Relaxed structures from a DFT study of interstitial O at the threading edge (a-type) dislocation in GaN (P63mc)

They can include metastable forms and reference structures, such as a clean host or a free molecule. Learned potentials proposed many of the starting structures, and made any amorphous part.

The defect in the perfect supercell (Ga336N336O), relaxed in r2SCAN:
673
Lattice="17.5099 -19.2996 0 20.6935 19.2996 0 0 0 10.3674" pbc="T T T"
Ga 1.717 -0.888 0.089
Ga 36.484 -0.843 0.054
Ga 20.731 15.505 0.089
N 17.514 -17.456 1.937
N 15.916 -14.7 1.946
N 19.104 -14.701 1.948
N 22.29 -14.7 1.948
N 11.139 -11.941 1.947
N 14.326 -11.943 1.947
N 17.511 -11.945 1.947
N 20.695 -11.945 1.948
N 23.879 -11.945 1.948
N 9.552 -9.187 1.948
N 12.736 -9.187 1.948
N 15.92 -9.188 1.948
N 19.103 -9.189 1.948
N 22.286 -9.189 1.948
N 25.47 -9.188 1.948
N 7.964 -6.432 1.949
N 11.147 -6.431 1.949
N 14.329 -6.431 1.948
N 17.512 -6.431 1.948
N 20.694 -6.432 1.948
N 23.877 -6.432 1.948
N 27.06 -6.432 1.947
N 30.243 -6.432 1.947
N 9.558 -3.674 1.949
N 12.74 -3.674 1.949
N 15.921 -3.674 1.948
N 19.103 -3.674 1.948
N 22.284 -3.675 1.948
N 25.466 -3.675 1.947
N 28.649 -3.675 1.947
N 31.832 -3.673 1.946
N 4.8 -0.917 1.948
N 7.973 -0.915 1.95
N 11.151 -0.916 1.949
N 14.331 -0.916 1.948
N 17.511 -0.917 1.948
N 20.692 -0.917 1.948
N 23.873 -0.917 1.948
N 27.052 -0.917 1.947
N 30.229 -0.914 1.946
N 33.398 -0.908 1.938
N 3.194 1.848 1.945
N 9.556 1.842 1.949
N 12.738 1.841 1.949
N 15.92 1.841 1.948
N 19.101 1.84 1.948
N 22.283 1.84 1.948
N 25.464 1.84 1.947
N 28.644 1.842 1.946
N 31.823 1.846 1.946
N 34.996 1.861 1.938
N 7.962 4.598 1.949
N 11.145 4.598 1.949
N 14.327 4.598 1.948
N 17.51 4.597 1.948
N 20.692 4.596 1.948
N 23.874 4.596 1.948
N 27.057 4.597 1.947
N 30.238 4.601 1.947
N 33.418 4.608 1.946
N 25.469 7.35 1.948
N 9.552 7.355 1.948
N 12.735 7.355 1.948
N 15.918 7.353 1.948
N 19.101 7.353 1.949
N 22.285 7.351 1.949
N 28.651 7.355 1.948
N 11.143 10.111 1.948
N 14.326 10.111 1.948
N 17.509 10.107 1.948
N 23.882 10.101 1.949
N 27.063 10.109 1.949
N 22.297 12.849 1.948
N 15.917 12.867 1.948
N 19.099 12.857 1.945
N 17.508 15.621 1.937
N 23.89 15.619 1.947
N 6.378 -3.675 1.951
N 1.649 -0.9 2.032
N 36.564 -0.89 1.998
N 6.374 1.842 1.95
N 20.694 10.107 1.95
N 25.476 12.862 1.951
N 20.707 15.569 2.032
Ga 20.691 17.465 2.526
Ga 14.316 -15.607 2.586
Ga 17.509 -15.618 2.584
Ga 20.699 -15.616 2.587
Ga 12.731 -12.857 2.586
Ga 15.918 -12.862 2.585
Ga 19.103 -12.863 2.587
Ga 22.288 -12.862 2.587
Ga 11.144 -10.105 2.587
Ga 14.328 -10.106 2.586
Ga 17.511 -10.107 2.586
Ga 20.695 -10.107 2.587
Ga 23.878 -10.107 2.587
Ga 27.061 -10.107 2.587
Ga 9.556 -7.35 2.588
Ga 12.738 -7.35 2.587
Ga 15.921 -7.35 2.587
Ga 19.103 -7.351 2.587
Ga 22.286 -7.351 2.587
Ga 25.469 -7.351 2.586
Ga 28.652 -7.35 2.586
Ga 4.789 -4.599 2.588
Ga 7.969 -4.595 2.589
Ga 11.149 -4.594 2.588
Ga 14.33 -4.593 2.587
Ga 17.512 -4.594 2.587
Ga 20.694 -4.594 2.587
Ga 23.876 -4.594 2.586
Ga 27.058 -4.594 2.586
Ga 30.241 -4.594 2.585
Ga 3.226 -1.85 2.607
Ga 6.386 -1.837 2.59
Ga 9.562 -1.836 2.589
Ga 12.741 -1.836 2.588
Ga 15.921 -1.836 2.587
Ga 19.102 -1.837 2.587
Ga 22.283 -1.837 2.587
Ga 25.463 -1.837 2.586
Ga 28.642 -1.836 2.586
Ga 31.817 -1.834 2.586
Ga 34.976 -1.843 2.575
Ga 1.6 0.946 2.599
Ga 4.782 0.922 2.588
Ga 7.966 0.922 2.588
Ga 11.147 0.922 2.588
Ga 14.329 0.921 2.587
Ga 17.511 0.921 2.587
Ga 20.692 0.92 2.587
Ga 23.873 0.92 2.586
Ga 27.055 0.921 2.586
Ga 30.235 0.923 2.585
Ga 33.415 0.928 2.583
Ga 36.596 0.962 2.575
Ga 6.371 3.68 2.588
Ga 9.554 3.679 2.588
Ga 12.736 3.679 2.587
Ga 15.919 3.678 2.587
Ga 19.101 3.678 2.587
Ga 22.283 3.677 2.587
Ga 25.466 3.677 2.586
Ga 28.648 3.679 2.586
Ga 31.829 3.683 2.585
Ga 7.961 6.436 2.587
Ga 11.144 6.436 2.587
Ga 14.326 6.435 2.587
Ga 17.509 6.435 2.587
Ga 20.693 6.434 2.587
Ga 23.877 6.433 2.587
Ga 27.061 6.433 2.587
Ga 30.242 6.437 2.586
Ga 12.734 9.193 2.587
Ga 15.917 9.191 2.587
Ga 19.101 9.19 2.588
Ga 22.287 9.188 2.588
Ga 25.474 9.186 2.588
Ga 28.655 9.191 2.587
Ga 14.325 11.949 2.586
Ga 17.507 11.944 2.587
Ga 20.696 11.945 2.587
Ga 23.888 11.936 2.59
Ga 27.068 11.945 2.588
Ga 15.914 14.706 2.584
Ga 19.084 14.688 2.599
Ga 22.318 14.679 2.606
N 14.319 -15.608 4.538
N 17.51 -15.616 4.539
N 20.697 -15.618 4.542
N 12.732 -12.857 4.539
N 15.918 -12.861 4.538
N 19.103 -12.863 4.54
N 22.287 -12.863 4.54
N 11.144 -10.104 4.54
N 14.328 -10.105 4.539
N 17.511 -10.107 4.54
N 20.695 -10.107 4.54
N 23.878 -10.107 4.54
N 27.061 -10.107 4.54
N 9.556 -7.35 4.54
N 15.921 -7.35 4.54
N 19.103 -7.351 4.54
N 22.286 -7.351 4.54
N 25.468 -7.351 4.54
N 28.651 -7.351 4.539
N 12.738 -7.35 4.54
N 4.788 -4.599 4.542
N 7.968 -4.595 4.542
N 11.149 -4.594 4.541
N 14.33 -4.593 4.54
N 17.512 -4.594 4.54
N 20.693 -4.594 4.54
N 23.875 -4.594 4.539
N 27.058 -4.594 4.539
N 30.24 -4.594 4.538
N 3.218 -1.852 4.547
N 34.974 -1.851 4.509
N 6.381 -1.838 4.543
N 9.56 -1.837 4.541
N 12.74 -1.836 4.541
N 15.921 -1.836 4.54
N 19.102 -1.837 4.54
N 22.283 -1.837 4.54
N 25.463 -1.837 4.539
N 28.643 -1.837 4.538
N 31.82 -1.836 4.538
N 1.594 0.947 4.542
N 4.778 0.921 4.543
N 7.964 0.922 4.542
N 11.146 0.922 4.541
N 14.328 0.921 4.54
N 17.51 0.921 4.54
N 20.692 0.92 4.54
N 23.874 0.92 4.54
N 27.055 0.921 4.539
N 30.237 0.923 4.537
N 33.421 0.925 4.537
N 36.602 0.969 4.509
N 6.37 3.679 4.541
N 9.553 3.679 4.541
N 12.736 3.679 4.54
N 15.918 3.678 4.54
N 19.101 3.678 4.54
N 22.283 3.677 4.54
N 25.466 3.678 4.54
N 28.649 3.679 4.539
N 31.831 3.682 4.538
N 7.96 6.436 4.54
N 11.144 6.436 4.54
N 14.326 6.435 4.54
N 17.51 6.435 4.54
N 20.693 6.434 4.54
N 23.876 6.434 4.54
N 27.061 6.434 4.54
N 30.243 6.437 4.539
N 12.734 9.192 4.54
N 15.917 9.191 4.54
N 19.102 9.191 4.541
N 22.286 9.19 4.541
N 25.473 9.188 4.541
N 28.655 9.192 4.54
N 14.325 11.949 4.54
N 17.508 11.946 4.541
N 20.695 11.949 4.543
N 23.886 11.94 4.543
N 27.068 11.946 4.541
N 15.912 14.705 4.539
N 19.08 14.693 4.542
N 22.316 14.687 4.547
N 20.689 17.467 4.522
Ga 36.556 -0.885 5.049
Ga 1.625 -0.903 5.103
Ga 20.698 15.591 5.103
Ga 17.505 -17.452 5.183
Ga 15.916 -14.698 5.176
Ga 19.102 -14.701 5.178
Ga 22.288 -14.7 5.18
Ga 11.14 -11.942 5.178
Ga 14.326 -11.943 5.178
Ga 17.511 -11.945 5.178
Ga 20.695 -11.945 5.179
Ga 23.879 -11.945 5.179
Ga 9.553 -9.188 5.179
Ga 12.736 -9.187 5.178
Ga 15.92 -9.188 5.178
Ga 19.103 -9.189 5.178
Ga 22.286 -9.189 5.178
Ga 25.469 -9.188 5.178
Ga 7.965 -6.433 5.18
Ga 11.147 -6.431 5.179
Ga 14.33 -6.431 5.179
Ga 17.512 -6.432 5.178
Ga 20.694 -6.432 5.178
Ga 23.877 -6.432 5.178
Ga 27.06 -6.432 5.178
Ga 30.243 -6.431 5.178
Ga 6.378 -3.676 5.181
Ga 9.558 -3.675 5.18
Ga 12.739 -3.674 5.179
Ga 15.921 -3.674 5.179
Ga 19.103 -3.675 5.179
Ga 22.285 -3.675 5.178
Ga 25.466 -3.675 5.178
Ga 28.648 -3.675 5.177
Ga 31.83 -3.674 5.176
Ga 4.795 -0.916 5.187
Ga 7.971 -0.916 5.181
Ga 11.15 -0.916 5.18
Ga 14.33 -0.916 5.179
Ga 17.511 -0.917 5.179
Ga 20.692 -0.917 5.179
Ga 23.873 -0.918 5.178
Ga 27.054 -0.917 5.178
Ga 30.232 -0.915 5.177
Ga 33.408 -0.914 5.178
Ga 3.19 1.847 5.188
Ga 6.372 1.841 5.18
Ga 9.555 1.841 5.18
Ga 12.737 1.841 5.179
Ga 15.919 1.841 5.179
Ga 19.101 1.84 5.179
Ga 22.283 1.84 5.178
Ga 25.465 1.84 5.178
Ga 28.646 1.841 5.177
Ga 31.828 1.844 5.175
Ga 35.007 1.855 5.178
Ga 7.962 4.598 5.179
Ga 11.145 4.598 5.179
Ga 14.327 4.598 5.179
Ga 17.51 4.597 5.179
Ga 20.692 4.596 5.179
Ga 23.875 4.596 5.179
Ga 27.058 4.596 5.178
Ga 30.24 4.599 5.177
Ga 33.421 4.605 5.177
Ga 9.552 7.355 5.179
Ga 12.735 7.355 5.179
Ga 15.918 7.354 5.179
Ga 19.101 7.353 5.179
Ga 22.285 7.352 5.179
Ga 25.469 7.351 5.179
Ga 28.652 7.354 5.178
Ga 11.143 10.111 5.178
Ga 14.326 10.111 5.179
Ga 17.509 10.109 5.18
Ga 20.694 10.109 5.179
Ga 23.881 10.104 5.18
Ga 27.064 10.108 5.18
Ga 15.916 12.868 5.178
Ga 19.099 12.86 5.187
Ga 22.294 12.853 5.187
Ga 25.477 12.863 5.181
Ga 17.501 15.627 5.182
Ga 23.895 15.616 5.192
N 36.523 -0.866 6.961
N 17.505 -17.469 7.138
N 15.918 -14.702 7.13
N 19.1 -14.705 7.131
N 22.286 -14.704 7.133
N 11.14 -11.942 7.131
N 14.326 -11.944 7.131
N 17.511 -11.946 7.131
N 20.694 -11.947 7.132
N 23.878 -11.946 7.132
N 9.552 -9.187 7.132
N 12.736 -9.188 7.132
N 15.92 -9.188 7.131
N 19.103 -9.189 7.132
N 22.286 -9.19 7.132
N 25.469 -9.189 7.132
N 7.963 -6.432 7.133
N 11.147 -6.431 7.132
N 14.329 -6.431 7.132
N 17.512 -6.432 7.132
N 20.694 -6.432 7.132
N 23.877 -6.432 7.131
N 27.06 -6.432 7.131
N 30.244 -6.431 7.131
N 6.375 -3.676 7.134
N 9.557 -3.674 7.133
N 12.739 -3.674 7.132
N 15.921 -3.674 7.132
N 19.103 -3.674 7.132
N 22.285 -3.675 7.131
N 25.467 -3.675 7.131
N 28.65 -3.675 7.131
N 31.834 -3.674 7.13
N 1.628 -0.912 7.065
N 4.787 -0.917 7.138
N 7.969 -0.916 7.133
N 11.149 -0.916 7.133
N 14.33 -0.916 7.132
N 17.511 -0.917 7.132
N 20.692 -0.917 7.132
N 23.873 -0.917 7.131
N 27.053 -0.917 7.13
N 30.232 -0.915 7.129
N 33.41 -0.913 7.13
N 3.183 1.836 7.14
N 6.371 1.84 7.133
N 9.555 1.841 7.133
N 12.737 1.841 7.132
N 15.919 1.841 7.132
N 19.101 1.84 7.132
N 22.283 1.84 7.132
N 25.464 1.84 7.131
N 28.645 1.842 7.13
N 31.825 1.846 7.128
N 35.007 1.853 7.13
N 7.961 4.598 7.133
N 11.145 4.598 7.132
N 14.327 4.598 7.132
N 17.51 4.598 7.132
N 20.692 4.597 7.132
N 23.874 4.596 7.132
N 27.057 4.597 7.131
N 30.238 4.6 7.13
N 33.42 4.605 7.129
N 9.552 7.354 7.132
N 12.736 7.355 7.132
N 15.918 7.355 7.132
N 19.101 7.354 7.132
N 22.285 7.353 7.133
N 25.468 7.351 7.132
N 28.651 7.355 7.131
N 11.143 10.111 7.132
N 14.327 10.113 7.132
N 17.511 10.113 7.133
N 20.694 10.11 7.133
N 23.88 10.105 7.133
N 27.063 10.109 7.133
N 15.919 12.872 7.131
N 19.104 12.872 7.14
N 22.291 12.86 7.137
N 25.475 12.865 7.134
N 17.515 15.634 7.137
N 20.707 15.592 7.065
N 23.887 15.621 7.142
Ga 20.66 17.483 7.328
Ga 14.319 -15.613 7.766
Ga 17.507 -15.626 7.77
Ga 20.693 -15.623 7.771
Ga 12.732 -12.859 7.769
Ga 15.918 -12.864 7.769
Ga 19.102 -12.867 7.77
Ga 22.286 -12.865 7.771
Ga 11.144 -10.105 7.77
Ga 14.328 -10.107 7.77
Ga 17.511 -10.108 7.77
Ga 20.694 -10.109 7.77
Ga 23.878 -10.108 7.77
Ga 27.061 -10.107 7.77
Ga 9.555 -7.35 7.771
Ga 12.738 -7.35 7.771
Ga 15.921 -7.351 7.77
Ga 19.103 -7.351 7.77
Ga 22.286 -7.352 7.77
Ga 25.469 -7.351 7.77
Ga 28.652 -7.35 7.77
Ga 4.787 -4.598 7.776
Ga 7.967 -4.595 7.772
Ga 11.148 -4.594 7.771
Ga 14.33 -4.593 7.771
Ga 17.512 -4.594 7.771
Ga 20.694 -4.594 7.77
Ga 23.876 -4.594 7.77
Ga 27.059 -4.594 7.77
Ga 30.243 -4.593 7.769
Ga 3.191 -1.838 7.767
Ga 6.38 -1.838 7.772
Ga 9.559 -1.836 7.772
Ga 12.74 -1.836 7.771
Ga 15.921 -1.836 7.771
Ga 19.102 -1.837 7.771
Ga 22.283 -1.837 7.77
Ga 25.464 -1.837 7.77
Ga 28.644 -1.836 7.769
Ga 31.824 -1.834 7.766
Ga 35.024 -1.817 7.757
Ga 1.586 0.904 7.768
Ga 4.78 0.921 7.774
Ga 7.964 0.922 7.772
Ga 11.147 0.922 7.771
Ga 14.329 0.922 7.771
Ga 17.51 0.921 7.771
Ga 20.692 0.921 7.77
Ga 23.874 0.92 7.77
Ga 27.055 0.921 7.769
Ga 30.236 0.923 7.768
Ga 33.417 0.927 7.764
Ga 36.597 0.908 7.757
Ga 6.369 3.679 7.771
Ga 9.553 3.679 7.771
Ga 12.736 3.679 7.771
Ga 15.919 3.679 7.771
Ga 19.101 3.678 7.771
Ga 22.283 3.677 7.77
Ga 25.466 3.678 7.77
Ga 28.648 3.679 7.769
Ga 31.83 3.683 7.768
Ga 7.96 6.436 7.771
Ga 11.144 6.436 7.771
Ga 14.327 6.436 7.771
Ga 17.51 6.435 7.771
Ga 20.693 6.434 7.771
Ga 23.876 6.434 7.771
Ga 27.06 6.434 7.77
Ga 30.243 6.437 7.77
Ga 12.735 9.193 7.77
Ga 15.918 9.193 7.771
Ga 19.102 9.192 7.771
Ga 22.286 9.19 7.771
Ga 25.472 9.188 7.771
Ga 28.655 9.192 7.771
Ga 20.695 11.947 7.773
Ga 23.885 11.942 7.772
Ga 27.067 11.946 7.772
Ga 14.327 11.952 7.77
Ga 17.51 11.952 7.771
Ga 15.919 14.712 7.77
Ga 19.114 14.721 7.768
Ga 22.291 14.703 7.767
O 20.145 17.782 9.047
N 14.314 -15.595 9.718
N 17.511 -15.623 9.722
N 20.695 -15.62 9.723
N 12.73 -12.853 9.722
N 15.919 -12.862 9.723
N 19.102 -12.865 9.723
N 22.287 -12.864 9.724
N 11.144 -10.103 9.723
N 14.328 -10.106 9.723
N 17.512 -10.107 9.723
N 20.695 -10.108 9.723
N 23.878 -10.108 9.723
N 27.061 -10.107 9.724
N 9.557 -7.35 9.724
N 15.921 -7.35 9.723
N 19.103 -7.351 9.723
N 22.285 -7.351 9.723
N 25.468 -7.351 9.723
N 28.652 -7.351 9.723
N 12.739 -7.35 9.724
N 4.79 -4.6 9.728
N 7.97 -4.596 9.725
N 11.15 -4.594 9.724
N 14.331 -4.594 9.724
N 17.512 -4.594 9.723
N 20.694 -4.594 9.723
N 23.875 -4.595 9.723
N 27.058 -4.595 9.723
N 30.241 -4.595 9.722
N 3.234 -1.839 9.721
N 6.396 -1.841 9.724
N 9.564 -1.837 9.724
N 12.741 -1.836 9.724
N 15.921 -1.837 9.724
N 19.102 -1.837 9.723
N 22.282 -1.838 9.723
N 25.462 -1.838 9.723
N 28.638 -1.838 9.721
N 31.806 -1.838 9.718
N 34.966 -1.824 9.725
N 1.596 0.904 9.726
N 4.784 0.922 9.727
N 7.966 0.922 9.725
N 11.147 0.922 9.725
N 14.329 0.921 9.724
N 17.51 0.921 9.724
N 20.692 0.92 9.723
N 23.873 0.92 9.723
N 27.054 0.921 9.722
N 30.233 0.923 9.721
N 33.408 0.932 9.718
N 36.575 0.962 9.725
N 6.37 3.68 9.725
N 9.554 3.679 9.724
N 12.736 3.679 9.724
N 15.918 3.678 9.724
N 19.101 3.678 9.724
N 22.283 3.677 9.724
N 25.466 3.677 9.723
N 28.648 3.679 9.722
N 31.829 3.686 9.721
N 7.961 6.436 9.724
N 11.144 6.436 9.724
N 14.327 6.436 9.724
N 17.509 6.435 9.724
N 20.692 6.434 9.724
N 23.877 6.433 9.724
N 27.061 6.433 9.723
N 30.243 6.438 9.723
N 12.735 9.193 9.724
N 15.918 9.192 9.724
N 19.101 9.191 9.724
N 22.287 9.188 9.725
N 25.476 9.184 9.724
N 28.656 9.192 9.724
N 17.509 11.949 9.723
N 20.697 11.943 9.727
N 23.896 11.93 9.724
N 27.07 11.945 9.725
N 14.326 11.95 9.723
N 15.919 14.708 9.722
N 19.119 14.713 9.726
N 22.314 14.666 9.721
N 20.841 17.379 10.263
Ga 17.504 -17.467 10.353
Ga 15.917 -14.701 10.359
Ga 19.101 -14.703 10.362
Ga 22.288 -14.701 10.363
Ga 11.139 -11.94 10.362
Ga 14.326 -11.943 10.361
Ga 17.511 -11.945 10.361
Ga 20.694 -11.946 10.362
Ga 23.878 -11.945 10.362
Ga 9.553 -9.187 10.362
Ga 12.737 -9.187 10.362
Ga 15.92 -9.188 10.362
Ga 19.103 -9.189 10.362
Ga 22.286 -9.189 10.362
Ga 25.469 -9.189 10.362
Ga 7.966 -6.433 10.363
Ga 11.148 -6.431 10.363
Ga 14.33 -6.431 10.362
Ga 17.512 -6.432 10.362
Ga 20.694 -6.432 10.362
Ga 23.877 -6.432 10.362
Ga 27.06 -6.432 10.362
Ga 30.243 -6.432 10.361
Ga 6.38 -3.678 10.365
Ga 9.56 -3.675 10.363
Ga 12.74 -3.674 10.363
Ga 15.921 -3.674 10.362
Ga 19.103 -3.675 10.362
Ga 22.285 -3.675 10.362
Ga 25.466 -3.675 10.361
Ga 28.649 -3.675 10.361
Ga 31.833 -3.674 10.359
Ga 4.816 -0.918 10.362
Ga 7.978 -0.916 10.364
Ga 11.152 -0.916 10.363
Ga 14.331 -0.916 10.363
Ga 17.511 -0.917 10.362
Ga 20.692 -0.918 10.362
Ga 23.872 -0.918 10.362
Ga 27.051 -0.917 10.361
Ga 30.224 -0.915 10.36
Ga 33.381 -0.908 10.354
Ga 3.19 1.845 10.359
Ga 6.375 1.843 10.365
Ga 9.556 1.842 10.363
Ga 12.738 1.841 10.363
Ga 15.92 1.841 10.363
Ga 19.101 1.84 10.362
Ga 22.283 1.84 10.362
Ga 25.464 1.84 10.362
Ga 28.644 1.842 10.361
Ga 31.821 1.848 10.36
Ga 34.989 1.875 10.355
Ga 7.962 4.599 10.363
Ga 11.145 4.599 10.363
Ga 14.328 4.598 10.363
Ga 17.51 4.597 10.363
Ga 20.692 4.596 10.363
Ga 23.875 4.596 10.362
Ga 27.057 4.596 10.362
Ga 30.238 4.601 10.361
Ga 33.417 4.612 10.36
Ga 25.47 7.349 10.363
Ga 9.552 7.355 10.362
Ga 12.735 7.355 10.362
Ga 15.918 7.354 10.363
Ga 19.101 7.353 10.363
Ga 22.285 7.351 10.363
Ga 28.651 7.354 10.362
Ga 11.143 10.111 10.362
Ga 14.326 10.112 10.362
Ga 17.509 10.11 10.363
Ga 20.694 10.105 10.365
Ga 23.885 10.097 10.364
Ga 27.065 10.108 10.363
Ga 22.306 12.836 10.362
Ga 15.917 12.87 10.362
Ga 19.1 12.862 10.359
Ga 25.479 12.862 10.365
Ga 17.513 15.635 10.353
Ga 23.89 15.619 10.36
